At the r2SCAN meta-GGA level, BaPb2F6 (P-3m1, trigonal) shows a formation energy of -3.09 eV per atom.